N₂O on Ir(111) with 1.9 hfac nm⁻² preadsorbed, 1.61 nm² cell, hfac: hexafluoroacetylacetonate by rev-vdW-DF2 (remark: this method missed its lab check on clean surfaces) → adsorption energy (negative if bound) -0.44 eV
amorphous In-Zn-O with In:Zn = 1:1, Zn atom (bonded to 4 O; 3.65 Å from the defect) at interstitial H (charge -1; as H on metal; nearest metals In at 1.9 Å, Zn at 2.0 Å, In at 2.2 Å, In at 3.0 Å and In at 3.4 Å) by LAK on r²SCAN geometries (remark: such values missed their lab check; a learned potential made the glass; usually not the lowest form at this charge; includes a lasting rearrangement of the glass) → quadrupole coupling C_Q of ⁶⁷Zn 18.8 MHz
CH₂CH₂OH adsorbed on Ru(0001) already carrying 4.9 C₂H₅ adsorbates per square nanometre, 1.02 nm² cell by rev-vdW-DF2 (remark: the layer has a lower arrangement that the search missed; the search may have missed a lower arrangement of the layer) → net Bader charge on the adsorbate -0.30 e, work function change on adsorption -0.20 eV, highest harmonic wavenumber of the adsorbate 3556 cm-1
Mo atom inserted into amorphous Ta₃N₅, charge +6, mean over cells by r²SCAN+rVV10 on r²SCAN geometries (remark: not checked against measurements; a learned potential made the glass; a lower path may be missing) → barrier to migrate 10 Å from its lowest site 5.45 eV
amorphous phase of In-Ga-Zn-O with 1:4:1 cation stoichiometry, In atom (bonded to 5 O; 2.31 Å from the defect) at an O vacancy (charge +2; the missing O was bonded to 2 In and 1 Ga; nearest metals In at 2.3 Å, Ga at 2.7 Å, In at 2.8 Å, Ga at 3.1 Å and Ga at 3.3 Å) by DFT-r2SCAN (remark: such values missed their lab check, which had only other elements; a learned potential made the glass) → quadrupole coupling C_Q of ¹¹⁵In -247 MHz, field-gradient asymmetry η 0.35
Rh [Fm-3m], randomly placed Pd atoms on Rh sites, 5.8 per 100 lattice sites by DFT-PBEsol → density 12.7 g/cm³, volume change from the perfect crystal with as many sites (uncertain by 0.5 points or more) 0.4 %
MFM capacitor at V = 0 (film: Pca21 Hf₀.₅Zr₀.₅O₂ (001), both electrodes: V (111)), 8 cation planes thick, ordered alloy, bcc V strained to fit the film, abrupt single-domain model, polarization counted from cubic fluorite by LDA on r²SCAN+rVV10 geometries (remark: the same calculation in HSE06 missed its lab check; an electrode reconstructed) → electron barrier (interface that the polarization points away from) 0.83 eV, electron barrier (interface that the polarization points toward) 1.02 eV, hole barrier (interface that the polarization points away from) 3.16 eV, hole barrier (interface that the polarization points toward) 2.96 eV
SiH2I2 adsorbed on Si-terminated C54-TiSi2(111) precovered with 15.4 F per nm², 1.36 nm² cell by RPBE//rev-vdW-DF2 (remark: the same calculation in rev-vdW-DF2 missed its lab check on clean surfaces; the surface itself rearranges; the layer rearranges into a lower form than its reference; the layer has a lower arrangement that the search missed; may include a further rebuilding of the surface) → adsorption energy (negative if bound) 0.23 eV
amorphous In-Ga-Zn oxide (In:Ga:Zn = 4:1:1), O atom (neighbours Zn at 2.08 Å (which has 5 O), In at 2.10 Å (6 O), In at 2.14 Å (6 O), In at 2.30 Å (6 O)), defect-free, quenched sample 5, 1 eV broadening, energy scale calibrated to ZnO's measured peak by r²SCAN with a full core hole (remark: such values missed their lab check; a learned potential made the glass) → onset of the O K-edge absorption (where the cross-section reaches 0.25 Mb) 531.72 eV, centroid of the O K-edge absorption (over 528 to 548 eV) 538.24 eV, peak energy of the O K-edge absorption (1st of 2 peaks) 533.6 eV, peak energy of the O K-edge absorption (2nd of 2 peaks) 538.8 eV
perovskite SrTiO3 with 4 Nd for Sr and 4 Al for Ti in 8 formula units, one quasi-random cell, stress-free, space group Cc, pseudocubic axes a ≤ b ≤ c by DFT-PBEsol (remark: the same calculation in PBEsol on the r2SCAN+rVV10 structure missed its lab check) → optical permittivity along a 5.16, optical permittivity along b 5.30, optical permittivity along c 5.30
H–Si(110) (one Si–H bond per top-layer atom), C atom (in C5H3F6O2; bonded to H, O and 2 C) of reacted hexafluoroacetylacetone (enol) (turned into C5H3F6O2 (with H from the slab, on Si)), coverage 0.80 per nm² by r²SCAN+rVV10 (remark: other products may be lower) → bond length C-H 1.10 Å, bond length C-O 1.43 Å, shortest bond length C-C 1.50 Å, longest bond length C-C 1.53 Å, height above the adsorbate-free surface's top heavy atom 2.7 Å
O vacancy near the interface of a-SiO₂ on ML MoS₂, 8.0 Å into the amorphous SiO2 from interface 1, total charge +1, reaction: Si-H-Si → Si-Si + H on a nearby anion by r²SCAN+rVV10 (remark: one path at one site in one model; may include a change elsewhere in the stack; the products have a lower arrangement; only H's modes are counted; not checked against measurements) → zero-point correction to the forward barrier (with hydrogen) -0.070 eV, zero-point correction to the forward barrier (with deuterium) -0.050 eV, zero-point correction to the reverse barrier (with hydrogen) -0.163 eV, zero-point correction to the reverse barrier (with deuterium) -0.115 eV, zero-point correction to the reaction energy (with hydrogen) 0.092 eV, zero-point correction to the reaction energy (with deuterium) 0.065 eV